With DFT-r2SCAN, we obtain for a carbon interstitial (C(i)) in diamond cubic Si (charge 0, C2v symmetry, local vibrational mode: the 2nd highest of 2, mainly a stretch of Si-C) a fractional contribution of the defect's carbon atom to the kinetic energy of the mode of 0.74, a fraction of the mode's kinetic energy on a Si atom 1.73 Å from the defect's C atom of 0.23, a fraction of the mode's kinetic energy on a Si atom 1.81 Å from the defect's C atom of 0.02 and an angle between ⟨100⟩ and the displacement of the defect C atom of 20 °.

With DFT-r2SCAN, we obtain for a hydrogen–silicon defect pair (H(i)–Si(Hf)) in o-HfO2 (Pca2_1) (charge +1, C1 symmetry, local vibrational mode: the 2nd highest of 2, a bend or wag of H across its bond to O) a fractional contribution of the defect's hydrogen atom to the kinetic energy of the mode of 0.93 and a mode kinetic energy fraction on O at 0.98 Å from the defect's H of 0.05.

With DFT-r2SCAN, we obtain for B on C's site next to F on C's site in 4H-SiC (P63mc) (4H polytype, charge +2, Cs symmetry, local vibrational mode: the highest of 2, mainly a stretch of Si-B) (remark: may lie within the host's longitudinal optical band) a fractional contribution of the defect's boron atom to the kinetic energy of the mode of 0.60, a fraction of the mode's kinetic energy on a Si atom 1.84 Å from the defect's B atom of 0.13 and an angle between the c axis and the displacement of the defect B atom of 29 °.

Calculations on N on Ga's site in wurtzite GaN (P63mc) (charge +2, Cs symmetry, local vibrational mode: the 6th highest of 7, mostly of atoms other than the defect's N, in a phonon gap) with DFT-r2SCAN yield a kinetic energy fraction of the mode localized on a N atom near the defect of 0.28, a modal KE fraction (N neighbor, 1.30 Å from defect N) of 0.16, a fraction of the mode's kinetic energy on an N atom 1.41 Å from the defect N (larger fraction of 2 such atoms) of 0.15, a kinetic energy distribution (KED) fraction of the mode for N at 1.41 Å from the defect N (lower-share atom of 2) of 0.15, a mode kinetic energy fraction on the larger contributor of 2 nearby Ga atoms of 0.06 and a mode kinetic energy fraction on the smaller contributor of 2 nearby Ga atoms of 0.06.

Calculations on a carbon–carbon defect pair (C(Si)–C(O)) in alpha-quartz O2Si (charge +2, C1 symmetry, local vibrational mode: the 4th highest of 4, shared by the defect's C and C, in a phonon gap) with DFT-r2SCAN yield a proportion of the vibrational mode's kinetic energy carried by the other atom of the defect's C pair of 0.43, a fraction of the mode's kinetic energy on an O atom 1.26 Å from the defect's C (larger fraction of 2 such atoms) of 0.18, a proportion of the vibrational mode's kinetic energy carried by an O neighbour 1.26 Å away from the C of the defect (lesser share of 2 such neighbours) of 0.17, a kinetic energy distribution (KED) fraction for one of the two C atoms in the defect of 0.16 and an angle of the mode eigenvector to the crystallographic c axis at the second of the defect's two carbon atoms of 32 °.

Calculations on a silicon–hafnium defect pair (Si(N)–Hf(Si)) in β-N4Si3 (charge +4, Cs symmetry, local vibrational mode: the 4th highest of 4 found about its light atoms, mostly of atoms other than the defect's Si, in a phonon gap) with DFT-r2SCAN (remark: further local modes may be missing; may lie within the host's longitudinal optical band) yield a mode kinetic energy fraction on N at 1.87 Å from the defect's Si of 0.53, a fraction of the mode's kinetic energy on an N atom 1.75 Å from the defect's Si (larger fraction of 2 such atoms) of 0.05, a mode kinetic energy fraction on N at 1.66 Å from the defect's Si of 0.04, a fraction of the mode's kinetic energy on one Si atom 2.49 Å from the defect Si atom of 0.04, a proportion of the vibrational mode's kinetic energy carried by an N neighbour 1.75 Å away from the Si of the defect (lesser share of 2 such neighbours) of 0.03 and a kinetic energy fraction of the mode localized on a N atom near the defect of 0.03.

With DFT-r2SCAN, we obtain for an oxygen–carbon defect pair (O(i)–C(Al)) in α-Al2O3 (charge +2, C1 symmetry, local vibrational mode: the 2nd highest of 5) a fractional contribution of the defect's carbon atom to the kinetic energy of the mode of 0.70, a mode kinetic energy fraction on O at 1.37 Å from the defect's C of 0.12, a fraction of the mode's kinetic energy on an O atom 1.40 Å from the defect's C (larger fraction of 2 such atoms) of 0.05, a proportion of the vibrational mode's kinetic energy carried by an O neighbour 1.40 Å away from the C of the defect (lesser share of 2 such neighbours) of 0.04, a fractional contribution of the defect's oxygen atom to the kinetic energy of the mode of 0.04 and an angle between the c axis and the displacement of the defect C atom of 74 °.